Computed values

| Crystal | Space group | Functional | Result |
|---|---|---|---|
| La2MnGe4 | Amm2 | r2SCAN | stiffness coefficient c11 126 GPa; stiffness coefficient c13 56.4 GPa; stiffness coefficient c22 119 GPa; stiffness coefficient c23 49.9 GPa; stiffness coefficient c33 105 GPa; stiffness coefficient c44 44.5 GPa |
| MgPd5Bi | P4/mmm | r2SCAN | stiffness coefficient c11 162 GPa; stiffness coefficient c12 102 GPa; stiffness coefficient c13 117 GPa; stiffness coefficient c33 166 GPa; stiffness coefficient c44 63.4 GPa; stiffness coefficient c66 63.9 GPa |